P-3m1 MgCl2(0001)/F-43m BeS(110) was studied in r2SCAN+rVV10, where its work of separation equals 0.166 J/m2, its minimum interfacial distance equals 3.47 angstrom and its interface dipole equals -0.0375 eV.